When LiSnBr3 (R3c) is calculated with DFT-r2SCAN, the computed VBM–CBM gap is 3.1 eV.